Computed values

Within transition-state theory on rev-vdW-DF2//r²SCAN+rVV10 (no better than guessing on published processes), the initial uptake of MoCl5 after the inhibitor pyridine (100 Pa; a full layer wherever it stays) on bare Mo(110) versus β-Si3N4(0001) with 6.0 OH and 6.0 NH per nm² (precursor at 10 Pa) (remark: this method missed its lab check on sticking probabilities; first steps on ideal surfaces, not a film's selectivity; the limits are for a further step that takes 1 s or no time; the slab has a lower form; this approach missed its lab check on selectivity; uptake on Mo(110) may be too high; uptake on hydroxylated Si3N4 may be too high) is found to have a lower limit of log10 of the uptake rate on Mo(110) over that on hydroxylated Si3N4 (400 °C) of -0.5, a lower limit of log10 of the uptake rate on Mo(110) over that on hydroxylated Si3N4 (550 °C) of -2.9, a upper limit of log10 of the uptake rate on Mo(110) over that on hydroxylated Si3N4 (400 °C) of 6.0 and a upper limit of log10 of the uptake rate on Mo(110) over that on hydroxylated Si3N4 (550 °C) of 5.7.